We ran r²SCAN+rVV10 on the etch step CF3I(g) → CF3 (on 1 O and 2 Sr) + I (on 2 Sr) (CF3I breaking its C-I bond) on pristine tetragonal SrTiO₃(001) with SrO termination (1.21 nm² slab cell) and found that its Bader charge of the reacting Sr atom at the transition state is 1.61 e, its Bader charge of the reacting O atom at the transition state is -1.20 e, its Bader charge of the reacting C atom at the transition state is 1.82 e and its Bader charge of the reacting I atom at the transition state is -0.25 e.